Simulation summary

r2SCAN+rVV10 gives Mg16GeTe18 [P3] a total magnetic moment per atom of 0.00 Bohr magnetons per atom.
r2SCAN meta-GGA predicts that MgWN2 [P-6m2] has a bulk modulus B_0 of 276 GPa.